Simulation summary

Within LDA, a neutral Hf vacancy in Hf2Ge (I4/mcm) (under -2% of biaxial strain in the (001) plane, 24-atom cell, Ge-rich) (remark: doubtful: it includes the strain energy of another functional's geometry) is found to have a ΔEf of 3.15 eV. ordered Si₂.₅Ge₀.₅C (#121) was studied in PBEsol, where its calculated density equals 3.324 g cm⁻³, its average distance from each atom to its closest neighbor equals 2.059 Å, its unit-cell edge length a equals 4.838 Å, its unit cell dimension c equals 10.12 Å, its mean interatomic distance between germanium and its 2 nearest neighbouring atoms equals 2.318 Å and its mean interatomic distance between silicon and its 2 nearest neighbouring atoms equals 2.039 Å. Within HSEsol, a 2D slab of ordered In₀.₅Ga₀.₅Se (#186) (3-layer) (remark: doubtful) is found to have a valence band maximum below the vacuum level of 5.68 eV. When AlN (P63mc) is measured, the electron affinity is 1.9 eV. Within PBE+D2, the (10-10) surface of wurtzite AlN (P63mc) (8.1 Å film) is found to have a CBM depth below vacuum of 3.09 eV.